[r2SCAN+D3(BJ)] Pt1 Se8 Sn1 Zr2 [P3m1, No. 156], neutral selenium interstitial (Seᵢ), 36-atom cell, chemical potentials of the pure elements: defect formation energy = 1.60 eV
[MACE-MPA-0 (machine-learned potential)] Ag2 S1 Sn1 Te3 Zn1 [Cm, No. 8], iodine substitutional on tellurium (ITe) (site 2 of 2), 1/12 substitution: substitution energy = -0.24 eV
[r2SCAN] Pt5Ni7 [C2/m], Pd substituting for Ni (site 2 of 3), 1 in 21: average DOS within approximately ±0.4 eV of the Fermi level = 0.979 states/eV per atom, spin polarisation near the Fermi level = -60.64 %, total spin moment per cell = 22.72 μB, largest atomic spin magnetic moment = 1.003 μB
[r2SCAN] Cu1 In1 Pt2 [I4/mmm, No. 139], neutral vacancy on the indium sublattice (VIn), 32-atom cell, chemical potentials of the pure elements: defect formation energy = 2.79 eV